HSE12s predicts that La3O2S (P-3m1) (on the lattice of La3N2S) has a calculated band gap E_g of 0.00 eV.